First-principles data

According to r2SCAN-D4//ωB97X-D3(BJ), the reaction of Ta(CH$_{3}$)Cl$_{2}$F$_{2}$ with HF to form TaCl$_{2}$F$_{3}$ and CH$_{4}$ in the gas phase (remark: the same calculation in ωB97M-V missed its lab check on activation energies) has an enthalpy of activation at 298 K (singlet pathway, from separated reactants) of -7.2 kJ/mol.
According to PW6B95-D3(BJ)//ωB97X-D3(BJ), the gas-phase reaction MoCp2 + SiH(OSiH3)3 → MoH(Si(OSiH3)3)Cp2 (second reactant: a molecular model of a hydride; surface modeled: silica) (remark: not checked against measurements; spin-contaminated) has an enthalpy of activation at 298 K (singlet pathway, from separated reactants) of 4.6 kJ/mol.
According to PBE0-D3(BJ)//ωB97X-D3(BJ), the gas-phase protolysis SiH(CH3)(OCH3)2 + CH3OH → SiH(OCH3)3 + CH4 (remark: the same calculation in ωB97M-V missed its lab check on activation energies) has an enthalpy of activation at 298 K (singlet pathway, from separated reactants) of 141.1 kJ/mol.
At the CCSD(T)//ωB97X-D3(BJ) level, the reaction of Ta(CH$_{3}$)$_{2}$(OH)Cl$_{2}$ with H$_{2}$O to form Ta(CH$_{3}$)(OH)$_{2}$Cl$_{2}$ and CH$_{4}$ in the gas phase (remark: the same calculation in ωB97M-V missed its lab check on activation energies; its basis overbinds saddles with such heavy atoms, so the barrier is probably too low) shows an enthalpy of activation at 298 K (singlet pathway, from separated reactants) of 30.9 kJ/mol.
At the PBE0-D3(BJ)//ωB97X-D3(BJ) level, gas-phase protolytic ligand exchange between RuF5 and (CH3)2NNH2 forming Ru(CH3N(CH3)NH)F4 and HF (remark: the same calculation in ωB97M-V missed its lab check on activation energies) shows an enthalpy of activation at 298 K (doublet pathway, from separated reactants) of -143.5 kJ/mol.
At the PBE0-D3(BJ)//ωB97X-D3(BJ) level, the gas-phase formation of SiH$_{2}$F$_{2}$ and BH$_{2}$F from SiHF$_{3}$ and BH$_{3}$ via ligand exchange (remark: not checked against measurements) shows an enthalpy of activation at 298 K (singlet pathway, from separated reactants) of 43.8 kJ/mol.
At the PBE0-D3(BJ)//ωB97X-D3(BJ) level, the oxidative addition of CH$_{3}$CH$_{2}$I to Rh(hfac)(CO)$_{2}$ in the gas phase, giving Rh(C$_{2}$H$_{5}$)(hfac)I(CO)$_{2}$ (hfac: hexafluoroacetylacetonate) (remark: the same calculation in ωB97M-V missed its lab check on activation energies; backside and radical paths weren't searched) shows an enthalpy of activation at 298 K (singlet pathway, from separated reactants) of 127.7 kJ/mol.
At the r2SCAN-D4//ωB97X-D3(BJ) level, the gas-phase protolysis Al(CH3CH(CH3)O)(CH3)2 + CH3CH2OH → Al(CH3CH2O)(CH3)2 + CH3CH(CH3)OH (remark: the same calculation in ωB97M-V missed its lab check on activation energies; the saddle lies below the separated products) shows an enthalpy of activation at 298 K (singlet pathway, from separated reactants) of -77.6 kJ/mol.
According to ωB97M-V//ωB97X-D3(BJ), the gas-phase formation of YCl$_{2}$I and SiH$_{2}$ClI from YCl$_{3}$ and SiH$_{2}$I$_{2}$ via ligand exchange (remark: not checked against measurements) has an enthalpy of activation at 298 K (singlet pathway, from separated reactants) of 11.0 kJ/mol.
At the PW6B95-D3(BJ)//ωB97X-D3(BJ) level, the abstraction reaction NH$_{2}$ + Cu(acac)2 → NH$_{3}$ + Cu(CH$_{3}$C(O)CHC(CH$_{2}$)O)(acac) (gas phase) (acac: acetylacetonate) (remark: the same calculation in ωB97M-V missed its lab check on activation energies) shows a ΔH‡ (298 K, triplet path, vs. separated reactants) of 17.6 kJ/mol.
According to PBE0-D3(BJ)//ωB97X-D3(BJ), the gas-phase formation of TaH$_{3}$I$_{2}$ and AlH$_{2}$I from TaH$_{2}$I$_{3}$ and AlH$_{3}$ via ligand exchange (remark: not checked against measurements; the saddle lies below the separated products) has an enthalpy of activation at 298 K (singlet pathway, from separated reactants) of -126.3 kJ/mol.
According to PW6B95-D3(BJ)//ωB97X-D3(BJ), the homogeneous gas reaction WO$_{2}$Cl$_{2}$ + HF → WO(OH)Cl$_{2}$F (addition route) (remark: not checked against measurements; part of the path wasn't followed, so the barrier may be higher) has an enthalpy of activation at 298 K (singlet pathway, from separated reactants) of 27.2 kJ/mol.
At the ωB97M-V//ωB97X-D3(BJ) level, the gas-phase ligand exchange Sn(N(CH3)2)4 + Si2H6 → SnH(N(CH3)2)3 + CH3N(CH3)SiH2SiH3 (remark: not checked against measurements) shows an enthalpy of activation at 298 K (singlet pathway, from separated reactants) of 28.6 kJ/mol.
At the CCSD(T)//ωB97X-D3(BJ) level, the vapor-phase conversion of SnCl$_{2}$ and SiCl$_{3}$ into SnCl and SiCl$_{4}$ by an abstraction mechanism (remark: the same calculation in ωB97M-V missed its lab check on activation energies; its basis overbinds saddles with such heavy atoms, so the barrier is probably too low) shows an enthalpy of activation at 298 K (doublet pathway, from separated reactants) of -26.5 kJ/mol.
According to PW6B95-D3(BJ)//ωB97X-D3(BJ), the gas-phase protolysis Cu(iPr-amd) + HN(CH3)2 → Cu(N(CH3)2) + HiPr-amd (HiPr-amd: N,N'-diisopropylacetamidine, iPr-amd: N,N'-diisopropylacetamidinate) (remark: the same calculation in ωB97M-V missed its lab check on activation energies; the saddle lies below the separated products) has an enthalpy of activation at 298 K (singlet pathway, from separated reactants) of -75.2 kJ/mol.
According to ωB97M-V//ωB97X-D3(BJ), W(OH)3F3 + H2O → W(OH)4F2 + HF (gas-phase protonolysis) (remark: this method missed its lab check on activation energies) has an enthalpy of activation at 298 K (singlet pathway, from separated reactants) of 55.6 kJ/mol.
According to ωB97M-V//ωB97X-D3(BJ), the gas-phase reaction MoH2Cp2 + HOSiH2OSiH2OH → MoH(OSiH2OSiH2OH)Cp2 + H2 (path: direct proton transfer from the second OH; second reactant: a molecular model of a pair of neighbouring silanols; surface modeled: silica) (remark: not checked against measurements) has an enthalpy of activation at 298 K (singlet pathway, from separated reactants) of 153.5 kJ/mol.
At the r2SCAN-D4//ωB97X-D3(BJ) level, the gas-phase oxidative addition Ir(EtCp)(CO) + CH3CH2I → Ir(C2H5)(EtCp)I(CO) (remark: the same calculation in ωB97M-V missed its lab check on activation energies; strong spin-orbit coupling is left out; backside and radical paths weren't searched) shows an enthalpy of activation at 298 K (singlet pathway, from separated reactants) of -43.2 kJ/mol.
At the PW6B95-D3(BJ)//ωB97X-D3(BJ) (ωB97X-V for some structures) level, the gas-phase silylation Ni(tmeda)Cl2 + SiHCl3 → Ni(SiCl3)(tmeda)Cl + HCl (tmeda: tetramethylethylenediamine) (remark: not checked against measurements) shows a ΔH‡ (298 K, triplet path, vs. separated reactants) of 113.9 kJ/mol.
According to PBE0-D3(BJ)//ωB97X-D3(BJ), the gas-phase protolysis SiH3N(CH3)2 + (CH3)2NNH2 → SiH2(N(CH3)2)(NHN(CH3)2) + H2 (remark: the same calculation in ωB97M-V missed its lab check on activation energies) has an enthalpy of activation at 298 K (singlet pathway, from separated reactants) of 125.9 kJ/mol.
According to PBE0-D3(BJ)//ωB97X-D3(BJ), the gas-phase formation of RuH$_{2}$(CO)$_{3}$ and SiH$_{3}$Cl from RuHCl(CO)$_{3}$ and SiH$_{4}$ via ligand exchange (remark: not checked against measurements; the saddle lies below the separated products) has an enthalpy of activation at 298 K (singlet pathway, from separated reactants) of -1.5 kJ/mol.
According to r2SCAN-D4//ωB97X-D3(BJ), the gas-phase protolysis TiCpCl3 + N2H4 → Ti(NH2NH)Cl3 + CpH (remark: the same calculation in ωB97M-V missed its lab check on activation energies) has an enthalpy of activation at 298 K (singlet pathway, from separated reactants) of 64.2 kJ/mol.
According to PBE0-D3(BJ)//ωB97X-D3(BJ), the gas-phase protolysis TiCpCl3 + HCOOH → Ti(HCOO)Cl3 + CpH (remark: the same calculation in ωB97M-V missed its lab check on activation energies) has an enthalpy of activation at 298 K (singlet pathway, from separated reactants) of 116.8 kJ/mol.
According to ωB97M-V//ωB97X-D3(BJ), the reaction of CoCl$_{2}$ with HCOOH to form Co(HCOO)Cl and HCl in the gas phase (remark: this method missed its lab check on activation energies; the saddle lies below the separated products) has a ΔH‡(298 K) from separated reactants on the quartet surface of -22.9 kJ/mol.
According to CCSD(T)//ωB97X-D3(BJ), the formation of GeH$_{3}$SiHF$_{2}$ from GeH$_{4}$ and SiF$_{2}$ via gas-phase insertion (remark: the same calculation in ωB97M-V missed its lab check on activation energies; its basis overbinds saddles with such heavy atoms, so the barrier is probably too low) has an enthalpy of activation at 298 K (singlet pathway, from separated reactants) of 132.7 kJ/mol.
At the r2SCAN-D4//ωB97X-D3(BJ) level, the gas-phase protolysis Ru(C2H5)Cp(CO)2 + CH3CH2OH → Ru(CH3CH2O)(C2H5)(CO)2 + CpH (remark: the same calculation in ωB97M-V missed its lab check on activation energies; the saddle lies below the separated products) shows an enthalpy of activation at 298 K (singlet pathway, from separated reactants) of 87.8 kJ/mol.
At the r2SCAN-D4//ωB97X-D3(BJ) level, the reaction of SiHCl$_{3}$ with (CH$_{3}$)$_{3}$CNH$_{2}$ to form SiHCl$_{2}$NHC(CH$_{3}$)$_{3}$ and HCl in the gas phase (remark: the same calculation in ωB97M-V missed its lab check on activation energies) shows an enthalpy of activation at 298 K (singlet pathway, from separated reactants) of 22.8 kJ/mol.
At the ωB97M-V//ωB97X-D3(BJ) level, GeH4 + (CH3)2NNH2 → GeH3NHN(CH3)2 + H2 (gas-phase protonolysis) (remark: this method missed its lab check on activation energies) shows an enthalpy of activation at 298 K (singlet pathway, from separated reactants) of 201.8 kJ/mol.
According to r2SCAN-D4//ωB97X-D3(BJ), SiH2I2 + (CH3)2NNH2 → SiHI2NHN(CH3)2 + H2 (gas-phase protonolysis) (remark: the same calculation in ωB97M-V missed its lab check on activation energies) has an enthalpy of activation at 298 K (singlet pathway, from separated reactants) of 120.6 kJ/mol.
At the CCSD(T)//ωB97X-D3(BJ) level, the gas-phase protolysis ZrCl4 + PH3 → Zr(PH2)Cl3 + HCl (remark: the same calculation in ωB97M-V missed its lab check on activation energies; its basis overbinds saddles with such heavy atoms, so the barrier is probably too low) shows an enthalpy of activation at 298 K (singlet pathway, from separated reactants) of 148.1 kJ/mol.
At the PBE0-D3(BJ)//ωB97X-D3(BJ) level, the gas-phase reaction Hf(CH3O)3Cp + SiH(OSiH3)3 → HfH(CH3O)3 + Si(OSiH3)3(cyclo[CHCHCHCHCH]) (second reactant: a molecular model of a hydride; surface modeled: silica) (remark: not checked against measurements; the saddle lies below the separated products; another of the model's groups binds in the highest saddle, which may lie too low) shows an enthalpy of activation at 298 K (singlet pathway, from separated reactants) of 90.6 kJ/mol.
According to r2SCAN-D4//ωB97X-D3(BJ), the gas-phase formation of BHBr$_{2}$ and SiHBrCl$_{2}$ from BBr$_{3}$ and SiH$_{2}$Cl$_{2}$ via ligand exchange (remark: not checked against measurements) has an enthalpy of activation at 298 K (singlet pathway, from separated reactants) of 72.3 kJ/mol.